Relaxed structures from a DFT study of a Si vacancy near the interface of HfO2/SiO2 on Si(110)

They can include metastable forms and reference structures, such as a clean host or a free molecule. Learned potentials proposed many of the starting structures, and made any amorphous part.

A periodic cell (H4Hf34O130Si121, charge -3, net moment 1 μB), relaxed in r2SCAN:
289
Lattice="10.8885 0 0 0 11.549 0 -0.6497 0.8591 35.8661" pbc="T T T"
Si 2.559 5.898 0.123
Si 8.071 6.037 0.305
Si 1.242 7.896 0.325
Si 6.793 8.036 0.273
Si 2.548 9.896 0.267
Si 6.78 4.021 0.395
Si 7.98 10.087 0.375
Si 2.63 2.191 0.53
Si 1.267 0.286 0.582
Si 6.576 0.434 0.572
Si 8.17 2.142 0.578
Si 1.205 4.041 0.597
Si 3.849 6.05 2.081
Si 5.316 7.902 2.129
Si 3.932 9.824 2.215
Si 5.322 4.186 2.272
Si 9.406 5.998 2.293
Si 10.79 7.932 2.301
Si 9.376 9.871 2.31
Si 5.203 0.251 2.413
Si 3.974 2.245 2.428
Si 10.779 0.221 2.464
Si 9.54 2.217 2.468
Si -0.004 4.166 2.579
Si 6.591 7.885 4.141
Si 6.677 0.206 4.244
Si 6.645 4.107 4.221
Si 8.025 6.012 4.205
Si 1.271 7.82 4.206
Si 2.576 9.777 4.178
Si 7.992 9.796 4.222
Si 1.294 0.225 4.294
Si 8.005 2.164 4.256
Si 2.546 2.256 4.301
Si 1.451 4.367 4.469
Si 3.665 5.878 5.946
Si 5.171 7.765 6.035
Si 5.294 0.174 6.144
Si 10.733 0.191 6.135
Si 5.234 4.099 6.122
Si 9.383 5.977 6.137
Si -0.109 7.876 6.116
Si 3.953 9.777 6.1
Si 9.38 9.794 6.138
Si 3.961 2.12 6.161
Si 9.387 2.142 6.177
Si 10.767 4.063 6.207
Si 6.621 4.045 8.035
Si 7.984 5.971 8.025
Si 6.566 7.849 7.959
Si 2.59 9.8 8.039
Si 7.962 9.768 8.042
Si 1.234 11.727 8.014
Si 2.58 2.12 8.072
Si 7.995 2.122 8.088
Si 2.597 5.931 8.061
Si 1.239 7.871 8.053
Si 6.642 11.732 8.065
Si 1.205 4.038 8.16
Si 10.692 11.705 9.849
Si 9.407 5.973 9.899
Si 5.252 7.856 9.922
Si 3.9 2.117 10.024
Si 9.396 2.102 10.001
Si 5.316 4.01 10.003
Si 3.914 5.907 10.034
Si -0.138 7.894 9.956
Si 3.917 9.802 10.009
Si 9.342 9.787 9.96
Si 5.275 11.731 9.983
Si -0.166 4.047 10.078
Si 1.124 11.708 11.732
Si 6.849 3.996 11.823
Si 8.094 5.969 11.802
Si 6.704 7.848 11.755
Si 2.375 2.146 11.857
Si 1.245 7.838 11.866
Si 2.52 9.816 11.943
Si 8.031 9.798 11.934
Si 6.667 11.747 11.873
Si 8.114 2.033 11.976
Si 2.556 5.916 11.998
Si 1.034 4.049 12.132
Si 5.142 0.405 13.626
Si 3.824 2.317 13.621
Si 5.369 4.071 13.558
Si 5.385 7.976 13.651
Si 4.089 9.885 13.716
Si -0.113 11.672 13.689
Si 4.062 5.98 13.82
Si 9.293 5.969 13.808
Si -0.067 7.76 13.774
Si 9.493 9.657 13.826
Si 9.255 1.869 14.087
Si 10.468 3.967 14.157
O 1.251 11.797 14.672
H 5.827 0.632 14.903
H 8.312 6.191 14.91
O 6.368 8.321 14.927
O 3.274 2.76 15.155
O 5.62 3.927 15.236
O 0.833 7.797 15.191
O 3.502 5.459 15.323
O 8.779 9.293 15.286
O 3.837 9.637 15.345
O 8.272 1.429 15.369
O 0.275 4.199 15.674
Si 4.092 4.01 15.88
Si 7.292 9.182 15.922
O 6.878 10.744 16.126
Si 1.274 11.505 16.247
O 0.43 10.137 16.44
Si 7.664 0.545 16.604
Si 0.916 8.597 16.582
Si 3.454 9.855 16.874
O 2.726 11.306 16.919
O 0.569 1.153 17.009
Si -0.098 4.467 17.212
O 2.416 8.638 17.196
O 7.192 8.41 17.323
O 9.43 5.345 17.371
O 6.601 1.409 17.486
O 4.024 3.898 17.47
O 8.851 11.617 17.608
O -0.048 7.976 17.692
O 1.091 5.218 18.019
O 10.446 3.135 18.06
O 4.551 9.851 18.064
Si 0.514 1.898 18.418
O 7.068 5.839 18.629
Si 8.655 5.712 18.721
O 1.963 2.288 19.05
Si 6.538 1.763 19.077
O 8.995 7.285 19.176
Hf 6.854 7.887 19.164
Si 10.496 7.953 19.251
O 7.351 3.114 19.367
Hf 3.726 3.603 19.408
Hf 9.156 11.098 19.471
O -0.074 0.965 19.637
O 5.027 1.997 19.648
Si 1.291 5.494 19.628
O 4.758 7.825 19.618
Si 4.223 9.406 19.613
O 7.763 9.57 19.802
O 7.293 0.553 19.907
O 2.867 5.529 19.894
O 0.605 6.933 20.003
O 10.411 9.397 19.979
O 9.007 4.952 20.108
O 2.734 9.754 20.08
O 0.598 4.324 20.503
O 5.055 4.761 20.495
Hf 7.003 4.488 20.748
O 5.254 10.022 20.688
O 6.71 6.684 21.004
Hf 1.659 1.447 21.093
O 3.068 2.892 21.216
Hf 4.463 6.592 21.393
Hf 6.925 10.705 21.53
O 9.045 11.262 21.514
O 3.193 11.953 21.751
Hf 10.108 4.649 21.931
O 3.066 7.943 21.978
O 0.726 11.18 21.997
O 6.378 3.037 22.091
O 9.555 7.396 22.09
Hf 2.485 9.97 22.1
Hf 9.986 9.403 22.22
Hf 4.574 2.035 22.288
O 7.81 9.165 22.548
O 8.08 4.987 22.559
O 5.787 11.914 22.581
O 9.468 2.843 22.66
O 3.373 5.593 22.806
Hf 7.724 7.101 22.792
O 1.042 2.127 22.862
O 0.936 8.769 22.934
O 0.521 5.526 23.02
O 5.595 7.406 23.084
Hf 10.164 0.857 23.234
Hf 1.777 6.981 23.449
Hf 7.601 2.888 23.735
O 3.762 9.997 23.739
O 8.272 0.981 23.948
O 3.647 3.041 23.86
O 9.776 10.465 23.883
O 5.922 4.759 24.461
Hf 4.898 11.671 24.515
Hf 3.962 4.927 24.595
Hf 4.916 8.51 24.609
O 6.304 10.096 24.6
O 5.986 1.915 24.694
Hf 1.873 2.357 24.792
O 8.309 6.76 24.751
O 3.316 7.157 24.829
O 0.153 1.152 25.035
O 3.078 0.801 25.292
O 1.996 4.356 25.344
O 0.653 6.854 25.362
Hf 8.257 10.566 25.387
O 7.899 3.533 25.638
Hf 7.115 5.467 26.004
O 5.836 7.115 26.015
O 9.715 9.259 26.029
Hf 9.765 7.375 26.112
O 8.833 12.038 26.511
O 4.494 9.288 26.595
O 5.266 11.878 26.614
Hf 6.34 2.369 26.682
O 3.826 5.484 26.702
O 1.546 2.079 26.915
Hf 1.674 5.735 26.857
O 7.352 9.83 27.048
Hf -0.154 12.09 27.062
O 4.319 2.62 27.172
O 8.542 6.179 27.329
Hf 3.218 0.824 27.405
O 6.158 4.315 27.374
O 1.692 10.869 27.389
Hf 4.433 7.395 27.473
O 0.084 4.675 27.58
O 2.426 7.622 27.625
Hf 5.722 10.247 27.899
O -0.117 7.397 27.966
Hf 1.074 9.08 28.26
Hf 4.348 4.225 28.434
O -0.478 1.771 28.508
O 6.76 1.781 28.495
O 2.405 4.589 28.516
O 10.325 10.458 28.483
Hf 0.989 3.062 28.727
O 5.359 8.547 28.945
Hf 9.72 5.704 28.977
O 4.873 6.1 29.04
O 4.276 11.474 28.998
O 2.593 1.852 29.274
O 7.955 11.367 29.543
O 8.197 4.671 29.739
Si 9.394 10.665 29.803
Si 7.257 1.235 29.919
O 0.131 4.386 30.124
O 1.668 9.038 30.075
O 4.63 3.328 30.329
O 8.995 9.219 30.304
Hf 4.065 1.165 30.588
O 8.304 2.231 30.614
O 9.697 6.819 30.612
Hf 5.313 7.242 30.655
O 5.999 0.959 30.885
O 10.273 11.49 30.868
Si 8.13 3.778 31.078
O 7.169 7.514 31.134
Si 8.722 7.937 31.227
O 3.93 8.43 31.34
Si 2.334 8.506 31.474
O 0.377 2.322 31.551
Si 0.014 3.911 31.687
Si 5.145 4.068 31.737
O 4.772 5.616 31.715
O 1.733 7.042 31.812
O 6.747 3.932 31.884
Si -0.283 0.92 32.096
O 9.356 4.107 32.108
O 3.259 11.759 32.092
O 1.097 4.649 32.618
O 9.02 8.393 32.747
O 1.953 9.503 32.675
O 4.413 3.119 32.846
O 9.267 1.205 32.944
O 0.821 11.788 33.031
Si 1.27 6.203 33.117
Si 2.239 11.031 33.126
O -0.209 6.611 33.586
Si 9.608 7.701 34.076
O 2.291 6.44 34.349
Si 9.027 1.248 34.543
Si 4.402 3.093 34.491
O 2.713 10.994 34.676
O 5.178 4.448 34.95
O 8.441 6.917 34.866
H 5.286 8.864 34.912
O 5.125 1.738 35.025
O 8.204 2.579 34.968
O 2.865 3.087 34.979
O -0.559 8.829 34.975
O 8.286 11.414 34.956
O -0.402 1.372 35.183
H -0.452 4.683 35.38

A periodic cell (H4Hf34O130Si121, charge -2), relaxed in r2SCAN:
289
Lattice="10.8885 0 0 0 11.549 0 -0.6497 0.8591 35.8661" pbc="T T T"
Si 2.617 5.87 0.136
Si 8.143 6.009 0.334
Si 6.86 8.009 0.28
Si 2.584 9.866 0.288
Si 6.848 3.989 0.391
Si 1.3 7.857 0.37
Si 8.073 10.042 0.402
Si 2.686 2.16 0.533
Si 1.313 0.263 0.59
Si 6.664 0.402 0.596
Si 8.246 2.129 0.593
Si 1.267 4.017 0.617
Si 3.917 6.007 2.082
Si 5.353 7.884 2.115
Si 5.378 4.151 2.245
Si 3.963 9.805 2.23
Si 9.485 5.993 2.334
Si 9.47 9.806 2.347
Si 5.245 0.225 2.403
Si 4.018 2.216 2.429
Si 0.063 7.867 2.426
Si 10.802 0.206 2.459
Si 9.598 2.223 2.502
Si 0.096 4.175 2.623
Si 6.599 7.882 4.132
Si 6.702 0.199 4.239
Si 6.645 4.108 4.22
Si 8.038 6.007 4.205
Si 2.592 9.8 4.196
Si 8.009 9.787 4.21
Si 1.284 0.194 4.299
Si 2.577 2.156 4.3
Si 8.011 2.167 4.253
Si 1.492 7.744 4.385
Si 1.541 4.241 4.56
Si 3.316 5.922 5.68
Si 5.07 7.747 5.949
Si 5.097 4.176 6.023
Si 5.315 0.186 6.145
Si 10.711 0.19 6.137
Si 9.392 5.995 6.133
Si 10.773 7.915 6.124
Si 3.961 9.813 6.106
Si 9.354 9.8 6.143
Si 3.971 2.115 6.165
Si 9.366 2.14 6.18
Si 10.748 4.054 6.226
Si 6.482 7.833 7.901
Si 6.527 4.093 7.955
Si 2.504 5.953 7.97
Si 7.943 5.983 7.992
Si 2.567 9.813 8.036
Si 7.9 9.76 8.016
Si 1.206 11.736 8.015
Si 6.625 0.198 8.072
Si 2.553 2.127 8.06
Si 7.931 2.162 8.061
Si 1.183 7.905 8.074
Si 1.165 4.039 8.176
Si 10.627 11.721 9.826
Si 3.861 5.927 9.946
Si 9.352 5.994 9.883
Si 5.207 7.869 9.895
Si 9.278 9.795 9.943
Si 3.861 2.133 10.012
Si 9.335 2.13 9.984
Si 5.267 4.033 9.954
Si 10.696 7.917 9.966
Si 3.879 9.819 10.01
Si 5.236 11.748 9.976
Si 10.666 4.065 10.077
Si 6.648 7.866 11.745
Si 1.058 11.728 11.718
Si 2.319 2.162 11.836
Si 6.8 4.019 11.78
Si 8.044 5.991 11.791
Si 2.508 5.936 11.936
Si 1.197 7.861 11.866
Si 2.47 9.841 11.942
Si 7.979 9.814 11.923
Si 6.622 11.765 11.866
Si 8.061 2.054 11.968
Si 0.986 4.069 12.119
Si 5.319 4.086 13.51
Si 5.1 0.429 13.615
Si 3.772 2.33 13.595
Si 5.33 8 13.647
Si 4.038 9.915 13.724
Si -0.175 11.699 13.682
Si 4.018 5.997 13.768
Si 9.244 5.991 13.799
Si -0.11 7.779 13.774
Si 9.442 9.676 13.815
Si 9.188 1.896 14.092
Si 10.417 3.987 14.139
O 1.191 11.826 14.672
H 5.779 0.68 14.892
H 8.264 6.208 14.903
O 6.302 8.332 14.947
O 3.234 2.771 15.141
O 5.583 3.95 15.194
O 0.795 7.818 15.195
O 3.451 5.474 15.278
O 8.717 9.332 15.281
O 8.21 1.47 15.4
O 3.801 9.696 15.368
O 0.227 4.221 15.665
Si 4.056 4.033 15.824
Si 7.233 9.216 15.91
O 6.808 10.774 16.136
Si 1.209 11.534 16.242
O 0.374 10.16 16.445
Si 7.581 0.579 16.612
Si 0.879 8.626 16.575
Si 3.402 9.908 16.89
O 2.653 11.35 16.942
O 0.476 1.167 17.008
Si -0.15 4.501 17.192
O 2.372 8.683 17.212
O 7.152 8.47 17.339
O 4.008 3.935 17.429
O 9.387 5.393 17.363
O 6.503 1.413 17.528
O 8.754 11.657 17.645
O -0.087 8.002 17.689
O 1.043 5.251 18.007
O 10.393 3.179 18.061
O 4.493 9.92 18.097
Si 0.455 1.935 18.4
Si 8.622 5.757 18.713
O 7.03 5.877 18.653
O 1.916 2.319 19.013
Si 6.494 1.804 19.104
O 8.953 7.333 19.18
Hf 6.829 7.94 19.164
Si 10.456 8 19.241
O 7.29 3.167 19.345
Hf 3.631 3.716 19.335
Hf 9.104 11.14 19.488
O -0.124 1.014 19.645
Si 1.232 5.545 19.609
Si 4.198 9.482 19.648
O 4.75 7.905 19.667
O 4.985 2.061 19.751
O 2.818 5.582 19.852
O 7.691 9.628 19.869
O 7.242 0.619 19.977
O 0.561 6.982 20.004
O 10.359 9.443 19.974
O 8.98 4.991 20.098
O 2.705 9.799 20.133
O 0.563 4.368 20.492
O 5.003 4.78 20.5
Hf 6.979 4.555 20.726
O 5.203 10.129 20.739
O 6.678 6.72 21.021
Hf 1.597 1.474 21.073
O 2.981 2.963 21.143
Hf 4.473 6.638 21.416
O 9.018 11.296 21.534
Hf 6.892 10.763 21.593
O 3.163 12.033 21.786
Hf 10.081 4.678 21.929
Hf 4.573 2.11 21.983
O 3.072 7.966 22.02
O 0.71 11.202 21.994
O 6.375 3.062 22.061
O 9.531 7.439 22.096
Hf 2.476 10 22.142
Hf 9.977 9.433 22.226
O 8.055 5.026 22.54
O 7.78 9.209 22.584
O 5.646 12.009 22.625
O 9.441 2.884 22.681
O 1.009 2.162 22.837
O 3.391 5.577 22.806
Hf 7.714 7.129 22.815
O 0.931 8.784 22.948
O 0.511 5.552 23.003
O 5.589 7.413 23.111
Hf 10.128 0.884 23.232
Hf 1.774 6.983 23.46
O 3.746 2.894 23.731
Hf 7.571 2.926 23.746
O 3.776 10.023 23.763
O 8.229 0.994 23.897
O 9.775 10.492 23.887
O 5.97 4.693 24.448
Hf 4.004 4.838 24.547
Hf 4.869 8.498 24.638
O 6.284 10.127 24.624
Hf 4.974 11.683 24.584
O 6.039 1.889 24.786
Hf 1.903 2.292 24.757
O 8.326 6.746 24.755
O 3.322 7.13 24.837
O 0.181 1.141 25.014
O 3.133 0.768 25.265
O 2.072 4.276 25.279
O 0.683 6.81 25.366
Hf 8.275 10.538 25.411
O 7.952 3.531 25.645
Hf 7.146 5.457 26.021
O 5.855 7.089 26.007
O 9.727 9.227 26.001
Hf 9.797 7.345 26.125
O 8.865 12.027 26.491
O 4.51 9.245 26.622
O 5.292 11.815 26.643
Hf 6.434 2.354 26.737
O 3.885 5.42 26.659
Hf 1.743 5.676 26.822
O 1.594 2.043 26.893
O 7.369 9.801 27.055
Hf -0.109 12.064 27.056
O 4.393 2.575 27.18
O 8.577 6.145 27.329
Hf 3.261 0.797 27.426
O 6.218 4.289 27.401
O 1.733 10.843 27.381
Hf 4.462 7.339 27.485
O 0.143 4.662 27.567
O 2.45 7.548 27.622
Hf 5.748 10.199 27.944
O -0.12 7.413 27.98
Hf 1.114 9.048 28.27
Hf 4.397 4.173 28.449
O 6.796 1.707 28.533
O -0.44 1.756 28.481
O 2.459 4.544 28.482
O 10.365 10.44 28.471
Hf 1.032 3.036 28.729
O 5.397 8.488 28.947
Hf 9.769 5.678 28.993
O 4.899 6.053 29.045
O 4.306 11.437 29.016
O 2.639 1.824 29.262
O 7.99 11.296 29.574
O 8.261 4.607 29.719
Si 9.451 10.626 29.813
Si 7.3 1.168 29.959
O 0.195 4.365 30.117
O 1.726 9 30.073
O 4.675 3.289 30.337
O 9.107 9.169 30.315
Hf 4.109 1.135 30.617
O 8.351 2.177 30.623
O 9.727 6.762 30.635
Hf 5.361 7.194 30.676
O 6.036 0.901 30.918
O 10.327 11.482 30.85
Si 8.186 3.73 31.072
O 7.218 7.513 31.13
Si 8.78 7.906 31.254
O 3.981 8.391 31.337
O 0.432 2.296 31.533
Si 2.385 8.469 31.483
Si 0.073 3.885 31.688
O 4.823 5.571 31.724
Si 5.199 4.024 31.753
O 1.782 7.008 31.814
O 6.803 3.898 31.867
Si -0.235 0.897 32.096
O 9.412 4.072 32.094
O 3.304 11.724 32.101
O 1.149 4.623 32.62
O 2.004 9.47 32.675
O 4.477 3.06 32.85
O 9.078 8.361 32.77
O 9.319 1.18 32.944
O 0.869 11.754 33.016
Si 1.324 6.176 33.133
Si 2.282 10.996 33.142
O -0.153 6.587 33.598
Si 9.658 7.665 34.109
O 2.351 6.413 34.355
Si 4.48 3.05 34.507
Si 9.093 1.221 34.552
O 2.747 10.963 34.688
O 5.26 4.415 34.928
O 8.483 6.869 34.869
H 5.386 8.827 34.896
O 5.218 1.703 35.038
O 8.278 2.554 34.983
O 2.942 3.048 34.991
O -0.529 8.78 35.039
O 8.362 11.385 34.971
O -0.324 1.349 35.163
H -0.428 4.668 35.432

A periodic cell (H4Hf34O130Si121, charge -1, net moment 1 μB), relaxed in r2SCAN:
289
Lattice="10.8885 0 0 0 11.549 0 -0.6497 0.8591 35.8661" pbc="T T T"
Si 2.574 5.917 0.116
Si 8.115 6.055 0.312
Si 1.26 7.922 0.309
Si 6.833 8.056 0.258
Si 2.572 9.914 0.258
Si 6.819 4.046 0.391
Si 8.006 10.117 0.365
Si 2.663 2.209 0.533
Si 1.298 0.306 0.578
Si 6.632 0.471 0.592
Si 8.237 2.19 0.596
Si 1.244 4.065 0.626
Si 3.885 6.063 2.066
Si 5.339 7.919 2.1
Si 3.957 9.844 2.203
Si 5.352 4.196 2.261
Si 9.441 6.031 2.315
Si 10.786 7.985 2.273
Si 9.374 9.913 2.306
Si 5.235 0.265 2.412
Si 4.008 2.257 2.427
Si 10.796 0.258 2.455
Si 9.612 2.286 2.508
Si 0.11 4.265 2.646
Si 6.583 7.873 4.119
Si 6.693 0.21 4.247
Si 6.661 4.101 4.213
Si 8.032 6.013 4.209
Si 1.226 7.942 4.186
Si 2.592 9.834 4.163
Si 7.985 9.793 4.217
Si 1.284 0.253 4.297
Si 2.605 2.234 4.317
Si 8.03 2.17 4.256
Si 1.582 4.36 4.608
Si 3.566 5.703 5.946
Si 5.071 7.697 5.95
Si 10.725 0.187 6.14
Si 5.24 4.019 6.107
Si 9.381 5.986 6.141
Si 10.765 7.894 6.117
Si 3.93 9.752 6.096
Si 9.357 9.797 6.136
Si 5.312 11.671 6.149
Si 3.973 2.048 6.191
Si 9.398 2.147 6.18
Si -0.112 4.08 6.259
Si 6.484 7.792 7.919
Si 6.603 4.033 8.038
Si 7.963 5.958 8.019
Si 7.909 9.725 8.017
Si 2.575 9.785 8.045
Si 1.211 11.705 8.024
Si 2.563 2.092 8.087
Si 7.984 2.111 8.086
Si 2.535 5.898 8.082
Si 1.215 7.864 8.054
Si 6.635 11.713 8.072
Si 1.173 4.001 8.22
Si 10.646 11.676 9.842
Si 9.374 5.965 9.904
Si 5.221 7.843 9.919
Si 9.292 9.751 9.945
Si 3.877 2.099 10.034
Si 9.362 2.081 10.015
Si 5.291 3.994 9.999
Si 3.894 5.893 10.03
Si -0.165 7.879 9.956
Si 3.892 9.792 10.017
Si 5.257 11.717 9.984
Si 10.674 4.029 10.111
Si 1.076 11.692 11.732
Si 6.829 3.987 11.809
Si 8.061 5.967 11.807
Si 6.669 7.842 11.76
Si 2.331 2.13 11.85
Si 1.214 7.835 11.868
Si 8.004 9.783 11.933
Si 6.64 11.731 11.875
Si 8.079 2.019 11.988
Si 2.519 5.908 11.987
Si 2.49 9.812 11.954
Si 1 4.038 12.146
Si 5.338 4.061 13.528
Si 5.114 0.402 13.621
Si 3.789 2.305 13.603
Si 5.35 7.977 13.662
Si 4.056 9.889 13.739
Si -0.157 11.681 13.696
Si 4.04 5.975 13.8
Si 9.261 5.972 13.813
Si -0.093 7.76 13.784
Si 9.465 9.658 13.831
Si 9.202 1.872 14.111
Si 10.427 3.966 14.159
O 1.215 11.82 14.668
H 5.8 0.662 14.891
H 8.274 6.192 14.91
O 6.332 8.315 14.944
O 3.248 2.748 15.141
O 5.6 3.915 15.204
O 0.823 7.799 15.192
O 3.476 5.448 15.3
O 8.735 9.314 15.287
O 8.213 1.454 15.4
O 3.815 9.667 15.374
O 0.243 4.206 15.67
Si 4.074 4.001 15.843
Si 7.25 9.202 15.922
O 6.821 10.76 16.126
Si 1.23 11.522 16.242
O 0.397 10.145 16.42
Si 7.588 0.563 16.622
Si 0.896 8.611 16.576
Si 3.418 9.892 16.899
O 2.676 11.337 16.934
O 0.491 1.153 17.003
Si -0.139 4.489 17.2
O 2.385 8.669 17.218
O 7.164 8.457 17.342
O 4.025 3.9 17.439
O 9.396 5.38 17.358
O 6.507 1.397 17.528
O 8.768 11.641 17.64
O -0.083 7.997 17.681
O 1.054 5.243 18.004
O 10.402 3.162 18.055
O 4.511 9.909 18.099
Si 0.465 1.919 18.4
O 7.037 5.868 18.645
Si 8.629 5.747 18.709
O 1.924 2.306 19.012
Si 6.497 1.793 19.107
O 8.963 7.321 19.175
Hf 6.836 7.927 19.175
Si 10.463 7.993 19.238
O 7.293 3.158 19.338
Hf 3.637 3.708 19.35
Hf 9.109 11.128 19.491
O -0.117 0.998 19.639
Si 1.243 5.541 19.608
O 4.758 7.897 19.667
Si 4.209 9.474 19.653
O 4.99 2.05 19.754
O 2.829 5.577 19.848
O 7.698 9.617 19.87
O 7.247 0.608 19.973
O 0.574 6.98 19.995
O 10.367 9.437 19.966
O 8.988 4.978 20.091
O 2.715 9.797 20.127
O 0.573 4.364 20.485
O 5.011 4.771 20.505
Hf 6.987 4.544 20.725
O 5.213 10.119 20.744
O 6.689 6.71 21.013
Hf 1.603 1.462 21.072
O 2.985 2.955 21.145
Hf 4.479 6.632 21.418
O 9.024 11.289 21.532
Hf 6.899 10.758 21.599
O 3.17 12.027 21.788
Hf 10.089 4.665 21.926
Hf 4.581 2.105 21.987
O 3.078 7.962 22.016
O 0.715 11.196 21.99
O 6.384 3.054 22.057
O 9.54 7.435 22.086
Hf 2.482 9.994 22.14
Hf 9.985 9.427 22.224
O 8.065 5.019 22.536
O 7.788 9.202 22.582
O 5.652 12.005 22.624
O 9.444 2.873 22.677
O 1.011 2.158 22.829
O 3.393 5.573 22.802
Hf 7.724 7.123 22.809
O 0.937 8.779 22.944
O 0.515 5.545 22.999
O 5.596 7.407 23.102
Hf 10.132 0.877 23.227
Hf 1.777 6.978 23.456
O 3.748 2.892 23.728
Hf 7.577 2.919 23.744
O 3.781 10.021 23.757
O 8.232 0.983 23.895
O 9.78 10.485 23.885
O 5.974 4.693 24.44
Hf 4.008 4.836 24.543
Hf 4.876 8.495 24.626
O 6.29 10.127 24.616
Hf 4.975 11.68 24.579
Hf 1.902 2.294 24.748
O 8.33 6.753 24.749
O 6.042 1.887 24.78
O 3.326 7.129 24.833
O 0.18 1.141 25.009
O 3.133 0.768 25.257
O 2.072 4.279 25.271
O 0.681 6.816 25.358
Hf 8.279 10.543 25.406
O 7.954 3.53 25.641
Hf 7.148 5.459 26.011
O 5.857 7.09 25.998
O 9.741 9.242 26.01
Hf 9.798 7.357 26.119
O 8.859 12.034 26.491
O 4.513 9.249 26.606
O 5.294 11.819 26.637
Hf 6.435 2.358 26.73
O 3.884 5.422 26.651
Hf 1.743 5.682 26.809
O 1.591 2.048 26.882
O 7.372 9.798 27.048
Hf -0.114 12.07 27.05
O 4.389 2.579 27.166
O 8.577 6.152 27.321
Hf 3.257 0.8 27.411
O 6.216 4.294 27.391
O 1.73 10.848 27.371
Hf 4.458 7.344 27.469
O 0.14 4.666 27.555
O 2.446 7.556 27.612
Hf 5.748 10.202 27.928
O -0.121 7.416 27.976
Hf 1.11 9.056 28.258
Hf 4.393 4.177 28.433
O 6.779 1.722 28.536
O -0.44 1.761 28.481
O 2.456 4.554 28.473
O 10.367 10.456 28.473
Hf 1.03 3.045 28.709
O 5.381 8.497 28.937
Hf 9.768 5.682 28.975
O 4.892 6.059 29.033
O 4.302 11.439 29.005
O 2.638 1.834 29.246
O 7.981 11.309 29.567
O 8.258 4.615 29.708
Si 9.44 10.637 29.803
Si 7.288 1.18 29.956
O 0.195 4.369 30.109
O 1.721 9.018 30.065
O 4.664 3.296 30.333
O 9.091 9.172 30.284
Hf 4.103 1.14 30.59
O 8.342 2.187 30.623
O 9.728 6.766 30.624
Hf 5.346 7.21 30.654
O 6.027 0.911 30.92
O 10.302 11.481 30.867
Si 8.178 3.743 31.061
O 7.206 7.505 31.099
Si 8.764 7.906 31.215
O 3.974 8.408 31.341
O 0.427 2.306 31.54
Si 2.379 8.492 31.473
Si 0.064 3.896 31.676
Si 5.19 4.046 31.735
O 4.81 5.591 31.713
O 1.769 7.033 31.813
O 6.793 3.914 31.86
Si -0.252 0.913 32.093
O 9.404 4.085 32.086
O 3.278 11.759 32.09
O 1.134 4.641 32.62
O 9.044 8.369 32.735
O 1.994 9.493 32.67
O 9.304 1.222 32.943
O 4.461 3.113 32.858
O 0.84 11.769 33.035
Si 1.304 6.195 33.118
Si 2.263 11.023 33.123
O -0.173 6.6 33.597
Si 9.642 7.697 34.067
O 2.321 6.444 34.356
Si 9.067 1.275 34.541
Si 4.447 3.119 34.5
O 2.742 10.997 34.673
O 5.223 4.479 34.944
O 8.483 6.922 34.878
H 5.345 8.859 34.886
O 8.255 2.609 34.987
O 2.91 3.117 34.995
O -0.529 8.842 34.952
O 8.325 11.443 34.96
O 5.18 1.779 35.055
O -0.358 1.398 35.174
H -0.484 4.709 35.48
